First-principles data

Al2TaNbO8 [Immm] was studied in PBE, where its heat of formation equals -2.82 eV per atom.
K2LiMnF6 [I4/mmm] was studied in PBE+U, where its heat of formation equals -3.03 eV per atom.
BaSb2 [Pa-3] was studied in PBEsol, where its heat of formation equals -0.20 eV per atom.
Within vdW-DF2, ordered RuGe0.25Si0.75 [R3] (remark: doubtful: it includes the strain energy of another functional's geometry) is found to have a heat of formation of -0.12 eV per atom.
MgCuPBr [P4/mmm] was studied in PBEsol+D3(BJ) (remark: doubtful: it includes the strain energy of another functional's geometry), where its heat of formation equals -0.30 eV per atom.
Sr2TiSnO6 [Fm-3m] was studied in MACE-MPA-0 (machine-learned potential), where its heat of formation equals -2.82 eV per atom.
Within PBE+D2, TiMoSTe3 [P3m1] (remark: doubtful: it includes the strain energy of another functional's geometry) is found to have a heat of formation of -0.58 eV per atom.
Within PBE+D3, SnSi5C6 [P3m1] (remark: doubtful: it includes the strain energy of another functional's geometry) is found to have a heat of formation of 0.04 eV per atom.
Within optB88-vdW, ordered ReS0.25Te1.75 [Cm] is found to have a heat of formation of 0.13 eV per atom.
zirconium silicate [P4/nbm] was studied in PBEsol, where its heat of formation equals -3.15 eV per atom. As measured, ZrSiO4 (zircon, I41/amd) has a formation enthalpy of -2033.4 kJ/mol.
In3Al3PSb5 [P3m1] was studied in LDA, where its heat of formation equals -0.10 eV per atom.
Within PBEsol, Cd2Hg3S3Se2 [R3m] is found to have a heat of formation of -0.34 eV per atom.